Compound, Symmetry, System, Theory, Average volume per atom [Å3/atom]
Ni₂Cu₂N, "P4/mmm, tetragonal", uniaxial [110] strain of +0.8%, DFT-PBEsol, 10.4